DFT results

Sr3B2S6 (C2/m, no. 12) by HSE → theoretical bandgap 3.01 eV
Ta2WZn (P4/mmm, no. 123) by r²SCAN → theoretical bandgap 0.00 eV
C10H16Cl5Cu3N4Se2 (C2/c, no. 15) by HSE → theoretical bandgap 1.68 eV
La2RuAu (Amm2, no. 38) by r²SCAN → theoretical bandgap 0.00 eV
Au5Sb (C2/m, no. 12) by HSE → theoretical bandgap 0.00 eV
C12H12Dy2N2O16 (P-1) by HSE (remark: 4f levels left out) → theoretical bandgap 4.87 eV
Tc2O2F3 (C2/c, no. 15) by r²SCAN → theoretical bandgap 0.47 eV
CoPd6Cu (Fm-3m, no. 225) by HSE → theoretical bandgap 0.00 eV
La3Sn (I4/mmm, no. 139) by r²SCAN → theoretical bandgap 0.00 eV
Tl2YPuS4 (P2/m, no. 10) by HSE → theoretical bandgap 2.27 eV
perovskite CaRhO3 (Pnma, no. 62) by HSE → theoretical bandgap 0.48 eV
TlAl(BO3)2 (R-3, no. 148) by r²SCAN → theoretical bandgap 2.90 eV
C16H18N2O3 (P21) by HSE → theoretical bandgap 4.27 eV
Li2YBiS4 (P2/m, no. 10) by HSE → theoretical bandgap 2.64 eV
Li3Y3VS8 (R-3m, no. 166) by HSE → theoretical bandgap 1.64 eV
Pr2H2I3Br (P3m1, no. 156) by HSE (remark: 4f levels left out) → theoretical bandgap 3.84 eV
MnGeOSe (P21/c, no. 14) by HSE → theoretical bandgap 2.02 eV
CsTl2V3F12 (R-3m, no. 166) by HSE → theoretical bandgap 3.18 eV
Y3Zn4In2 (C2/m, no. 12) by r²SCAN → theoretical bandgap 0.00 eV
La2AlVO6 (P21/c) by HSE → theoretical bandgap 2.77 eV
Li3OsH7 (Cm, no. 8) by HSE → theoretical bandgap 4.48 eV
aluminium oxide (Al2O3) (C2/m, no. 12) by GW (G0W0@r²SCAN) → theoretical bandgap 7.47 eV; vs experiment: Al2O3 (phase not stated): band gap = 8.8 eV
Na2InO2F (Pmmn, no. 59) by HSE → theoretical bandgap 3.60 eV
Al3CrS6 (R3, no. 146) by HSE → theoretical bandgap 2.92 eV